First-principles data

PET-OMAD-S (machine-learned potential) predicts that Sc4SnC2Sb in P-6m2 has a ΔH<sub>f</sub> of -0.76 eV per atom. PBEsol gives NbVF<sub>6</sub> in I4/mmm (+4.5% biaxial strain in the (001) plane) a V/N of 17.1 Å³/atom.